First-principles data

[GGA-PBE] Sn6PbSi3 in Cm: density of states within about 0.2 eV of the Fermi level = 0.034 states/eV per atom
[GGA-PBEsol] Ga2AlInAs3Sb in Pmm2, -4.5% biaxial strain in the (010) plane: longest distance from Al to its first shell of neighbours = 2.445 Å, strain normal to the (010) plane = 3.896 %